Simulation summary

According to rVV10, a free-standing 2D crystal of hexagonal AlB2N3 [P6_3/mcm] (1 layer) has a theoretical E_g of 3.63 eV.

At the HSE12 level, the (11-20) facet of rhombohedral ordered Hg0.2Zn0.8S0.6Te0.4 [R3m] (6.1 Å film) shows a theoretical E_g of 2.85 eV.